{"compound": "EuAg2Si2", "space_group": "I4/mmm", "method": "r2SCAN meta-GGA", "compression modulus [GPa]": 85}